First-principles data

Formula, Space group, Theory, Remark, "E_mix (ref. BaZrO3 and BaPbO3, both Pm-3m) [meV per atom]"
Ba2ZrPbO6, "Fm-3m, #225", TM, doubtful: the cell and its end members may not have kept one structure, -16.01